[r²SCAN shifted to the HSE06 gap] NaBrO2 (space group #14): index of refraction at 589 nm for light polarized 39° from the c-axis = 1.70, refractive index n along [010] at λ = 589 nm = 1.76, principal refractive index at 589 nm (10° from a) = 2.03